Computed values

[PBE] CoAg in P-6m2, (11-20) surface, 6.8 Å film: surface energy σ = 0.97 J m⁻²
[PBE+D3(BJ)] (110) Al surface, film thickness 7.1 Å: surface energy σ = 1.36 J m⁻² [measured: Al (fcc, Fm-3m): mean surface energy = 1.14 J/m²]
[PBEsol] (110) Sc₃InAlN₅ surface in I4mm, no. 107, film thickness 6.7 Å: surface energy σ = 1.10 J m⁻²
[PBE] (101̄0) WZ InP surface, film thickness 3.6 Å (remark: doubtful: it includes the strain energy of another functional's geometry): surface energy σ = 0.39 J m⁻² [measured: InP (F-43m): surface energy = 0.86 J/m² (single crystal, (110) face, indentation bend fracture)]
[PBE] (001) Ag₂Cd surface in Immm, no. 71, film thickness 13.5 Å: surface energy σ = 0.84 J m⁻²
[PBEsol] Pb4SnSe5 in I4/mmm, (110) surface, 9.1 Å film (remark: doubtful): surface energy σ = 0.25 J m⁻²
[r2SCAN] (111) ordered Mg₀.₇₅Cd₀.₂₅ surface in Pm3̄m, no. 221, film thickness 12.5 Å (remark: doubtful: it includes the strain energy of another functional's geometry): surface energy σ = 0.56 J m⁻²
[PBEsol] (0001) NaBi₃ surface in P6₃/mmc, no. 194, film thickness 11.2 Å: surface energy σ = 0.34 J m⁻²
[PBE] (110) fluorite-type NiSi₂ surface, film thickness 7.6 Å (remark: doubtful: it includes the strain energy of another functional's geometry): surface energy σ = 1.13 J m⁻²
[PBEsol] (112̄0) ordered Cd₀.₅Zn₀.₅S surface in R3m, no. 160, film thickness 4.0 Å (remark: doubtful: it includes the strain energy of another functional's geometry): surface energy σ = 0.34 J m⁻²
[MS2] SnGeO4 in I41/a, (001) surface, 5.4 Å film (remark: doubtful: it includes the strain energy of another functional's geometry): surface energy σ = 0.86 J m⁻²
[LDA] (001) TaSTe surface in F4̄3m, no. 216, film thickness 16.0 Å (remark: doubtful: it includes the strain energy of another functional's geometry): surface energy σ = 0.60 J m⁻²
[TPSS] (100) ordered Hf₀.₅Ti₀.₅O₂ surface in Pmn2₁, no. 31, film thickness 5.8 Å (remark: doubtful: it includes the strain energy of another functional's geometry): surface energy σ = 0.40 J m⁻²
[WC] (001) Li₄NH surface in I4₁/a, no. 88, film thickness 9.8 Å (remark: doubtful: it includes the strain energy of another functional's geometry): surface energy σ = 0.87 J m⁻²
[vdW-DF-C09] (110) C11b MoSi₂ surface, film thickness 9.0 Å: surface energy σ = 2.70 J m⁻²
[r2SCAN] (010) GeC₅Si₂ surface in Cm, no. 8, film thickness 6.0 Å: surface energy σ = 2.29 J m⁻²
[revPBE+D3] greenockite (CdS), (112̄0) facet, film thickness 8.3 Å (remark: doubtful: it includes the strain energy of another functional's geometry): surface energy σ = 0.55 J m⁻²
[PBE] (100) MnFeNi₂ surface in I4̄m2, no. 119, film thickness 7.1 Å: surface energy σ = 2.07 J m⁻²
[PET-OMat-S (machine-learned potential)] CaNiGeH in P4/nmm, (100) surface, 7.9 Å film: surface energy σ = 0.88 J m⁻²
[PBEsol] (100) Al₃PAs₂ surface in I4̄m2, no. 119, film thickness 4.0 Å: surface energy σ = 0.71 J m⁻²
[PET-OMAD-S (machine-learned potential)] CaMgTe2 in P3m1, (11-20) surface, 7.1 Å film: surface energy σ = 0.31 J m⁻²
[PET-OMAD-S (machine-learned potential)] (100) Ru₃Rh₄ surface in C2/m, no. 12, film thickness 8.9 Å: surface energy σ = 2.81 J m⁻²
[PBE] (010) Al₃As₂Sb surface in Imm2, no. 44, film thickness 12.5 Å: surface energy σ = 0.70 J m⁻²
[PBE] (110) Cu surface, film thickness 19.3 Å: surface energy σ = 1.51 J m⁻² [measured: Cu (Fm-3m): mean surface energy = 1.78 J/m²]